Computed values

When LaSbTe (P4/nmm) is calculated with r²SCAN+rVV10, the density is 6.92 g/cm³, the energy above competing phases is 6 meV/atom, the cohesive energy is 4.67 eV/atom and the states at Fermi level is 0.227 per eV per atom.
We ran r2SCAN meta-GGA on Li2HfF6 (lithium hexafluorohafnate) (P-31m) and found that its density is 5.20 g/cm³, its energy above competing phases is -15 meV/atom and its cohesive energy is 5.36 eV/atom.
We ran r²SCAN+U on Li3Mn2O8Sc3 (P3m1) and found that its density is 3.77 g/cm³ and its energy above competing phases is 53 meV/atom.
We ran r2SCAN meta-GGA on Ca2IrSi2 (C2/c) and found that its density is 5.40 g/cm³, its cohesive energy is 4.86 eV/atom and its states at Fermi level is 0.309 per eV per atom.